When V2MoO7 in Pa-3, No. 205 is calculated with r2SCAN, the magnetic moment is 0.0 μ_B/atom.
We ran r²SCAN+rVV10 on InGa3Se5 in P1, No. 1 and found that its B0 is 25 GPa.
We ran r²SCAN+D4 on Bi2SbTe3 in P-3m1, No. 164 and found that its elongation of the Wulff shape is 1, its flatness of the Wulff polyhedron is 3.33, its area fraction of the dominant facet family in the Wulff shape is 61 %, its weighted surface energy of the Wulff shape is 0.25 J/m^2, its E_f of a 5 nm nanoparticle is -0.126 eV per atom and its Wulff shape sphericity Ψ is 0.72.
When the (211) face of Pu2C3-type Y2C3 is calculated with r²SCAN+rVV10, the surface energy per unit area is 1.4 J/m^2.
When the (031) surface of Er6Cu2Al in Immm is calculated with r2SCAN, the surface energy per unit area is 1.3 J/m^2.
We ran r2SCAN on the (10-11) surface of Cu3Se8 in R-3 (slab: large) and found that its adsorption energy E_ads of H at the r2SCAN level is -0.20 eV, its E_ads of OOH (r2SCAN) is 4.28 eV and its E_ads(H) − E_ads(OOH) (r²SCAN) is -4.48 eV.
We ran r2SCAN on Fe4CoAs4 in I4/m, No. 87 and found that its volume is 16 Å³/atom.
When the (0001) face of α-PtO2 in P-3m1, No. 164 is calculated with r²SCAN+rVV10, the surface energy per unit area is 0.3 J/m^2.
When Pd8BiS in I4/mmm is calculated with r²SCAN+rVV10, the volume is 16 Å³/atom.
We ran HSE06 on Na4Pt5H2 in P4/mnc and found that its theoretical band gap is 0.0 eV.
When H in an interstitial position in Pt3InSn5 in Imm2, No. 44 is calculated with BEEF-vdW (remark: in a cell of 18 atoms), the binding energy Eb of one inserted H atom is -1.00 eV and the ΔV on adding one H atom is 7.7 Å3.
When PbSe in Cmcm, No. 63 is calculated with the study of doping limits (r²SCAN+rVV10, against HSE06's band edges), the n-type doping limit below the conduction band minimum is -0.11 eV and the p-type dopability limit above the valence band edge is -0.24 eV.